{"compound": "L12 Fe3Pt", "space_group": "Pm-3m", "system": "W substituting for Pt, 1 in 8", "method": "DFT (LDA)", "remark": "doubtful: it includes the strain energy of another functional's geometry", "ΔE_sub [eV]": 0.10}
{"compound": "Sr3CaAl8", "space_group": "R3m", "system": "K substituting for Sr (next to 12 Al, 3 Ca and 1 Sr), 1 in 12", "method": "vdW-DF-cx", "remark": "doubtful: it includes the strain energy of another functional's geometry", "ΔE_sub [eV]": 1.45}